Calculated properties

Crystal; Space group; Case; Theory; Remark; Result; measured
Hf3Fe2Cu; P4/mmm, no. 123; Pt substitutional on Fe, 1-in-8 replacement; r2SCAN; doubtful; "total spin magnetic moment of the cell 2.07 μ_B; maximum site-projected spin moment 1.340 μ_B"; -
ScPd5Te; P4/mmm, no. 123; Br substitutional on Te, 1-in-4 replacement; MACE-MPA-0 (machine-learned potential); -; substitutional energy 1.13 eV; -
Zn4HfSn3O12; P-1; -; HSE06; doubtful: it includes the strain energy of another functional's geometry; mixing enthalpy with respect to Pnma ZnHfO3 and Pnma ZnSnO3 -0.674 meV/atom; -
Ba2As5P; Cm, no. 8; -; PET-OMat-S (machine-learned potential); -; mean atomic volume 28.5 Å³/atom; -
Sr5Ga2; C2/c, no. 15; -; r²SCAN+D3(BJ); -; ΔH_f -0.28 eV/atom; -
(10-10)-oriented UCoAl surface; P-62m, no. 189; 16.7-Å-thick slab; PBEsol; -; electron work function 3.21 eV; -
(11-20)-oriented SrBiO3 surface; R-3, no. 148; 9.1-Å-thick slab; r2SCAN; -; EA 4.24 eV; -
HfV3Al2C2; P3m1; Ti substituting for V (site 3 of 3), 1 in 12; PBEsol; -; DOS near E_F (about ±0.4 eV) 0.519 states/eV per atom; -
HfTiSi2O8; Immm, no. 71; neutral O vacancy (next to 1 Hf, 1 Si and 1 Ti), vs. pure elements, 48 atoms/cell; r2SCAN; doubtful; formation energy E_f 5.83 eV; -
(10-10)-oriented Nb2PdAl3 surface; P63/mmc, no. 194; 4.5-Å-thick slab; r2SCAN; -; DOS near E_F (about ±0.2 eV) 0.913 states/eV per atom; -
Ga5N2Sb3; Cm; -; BEEF-vdW; doubtful: it includes the strain energy of another functional's geometry; ΔH_f 0.11 eV/atom; -
Heusler DyPd2In; -; -; PBEsol+U; doubtful: the run may have ended in a false, metastable or unconverged electronic or spin state; "DOS near E_F (about ±0.4 eV) 1.344 states/eV per atom; spin polarisation near the Fermi level -60.70 %; maximum site-projected spin moment 4.381 μ_B"; -
β-cristobalite-type germanium oxide; I-42d, no. 122; -; r2SCAN; doubtful: two programs disagree under PBEsol; "RI at 193 nm 1.934; imaginary part of the refractive index at 193 nm 0.532"; GeO2 (amorphous): refractive index = 1.607 (at 589 nm)
(110)-oriented HfZrBi surface; I4mm, no. 107; 10.6-Å-thick slab; optB86b-vdW; -; electron work function 3.94 eV; -
(11-20)-oriented chromium aluminium carbide surface; R-3m, no. 166; 4.2-Å-thick slab; PBEsol; -; electron work function 4.25 eV; -
(010)-oriented NbRu4CuAl4 surface; Amm2, no. 38; 8.4-Å-thick slab; BEEF-vdW; -; electron work function 4.93 eV; -
(110)-oriented Hf4RuZn3 surface; P4/mmm, no. 123; 4.6-Å-thick slab; PBEsol; -; E_surf 1.99 J m⁻²; -
(110)-oriented Ni2CuSb surface; Fm-3m, no. 225; 6.3-Å-thick slab; HSE06; -; electron work function 4.62 eV; -
HfPtAl; P-62c, no. 190; neutral Al vacancy, vs. pure elements, 36 atoms/cell; MACE-MPA-0 (machine-learned potential); -; formation energy E_f 2.26 eV; -
(110)-oriented BaRuCoO5 surface; C2/c, no. 15; 10.4-Å-thick slab; HSE06; doubtful; magnetic moment per atom 0.12 μ_B/atom; -
LaFe2Si; -; thin (11-20)-oriented layer, approximately 8 Å thick, indexed in the ordered unit cell, with Os on the outermost Fe sites; r2SCAN; doubtful; electron work function 3.25 eV; -
ScZrInGa; P4mm; (110) surface, 8.7 Å film; PBEsol; -; computed VBM–CBM gap 0.00 eV; -
SrLaAu3; Cmcm; (110) surface, 7.9 Å film; HSE06; doubtful: it includes the strain energy of another functional's geometry; E_surf 0.80 J m⁻²; -
(001)-oriented MgPd2As surface; Cmcm, no. 63; 14.4-Å-thick slab; PBEsol; -; DOS near E_F (about ±0.2 eV) 0.460 states/eV per atom; -
Ca2ZnSn; P4/mmm, no. 123; neutral Sn antisite on the Zn site, 32-atom supercell; rev-vdW-DF2; -; DOS near E_F (about ±0.4 eV) 0.453 states/eV per atom; -
hexagonal graphite (carbon); -; S at a substitutional site (site 1 of 2), 1-in-48 replacement; LDA; doubtful: the cell's symmetry or starting geometry may have kept it from a lower structure; substitutional energy 5.03 eV; -
Ca2MgCu2; P-3m1; -; PBEsol; -; DOS near E_F (about ±0.4 eV) 0.679 states/eV per atom; -
RbLiSe; P4/nmm, no. 129; neutral H in an interstitial position, vs. pure elements, 24 atoms/cell; PBEsol; -; formation energy E_f 2.01 eV; -
CaMgPt2Al; I-4m2, no. 119; -; r2SCAN; -; DOS near E_F (about ±0.2 eV) 0.386 states/eV per atom; -
RbPbAs; P63mc; neutral Rb vacancy, 24-atom cell, from the pure elements; r2SCAN; -; formation energy E_f 1.95 eV; -
TiNiCu2; -; thin (001)-oriented layer, thickness ≈ 10 Å, indexed as {001} in the underlying tetragonal cell; optB86b-vdW; -; electron work function 4.88 eV; -
Au2AgAl; P4/mmm, no. 123; neutral Ag vacancy, 32-atom supercell; r²SCAN+SOC; -; DOS near E_F (about ±0.4 eV) 0.273 states/eV per atom; -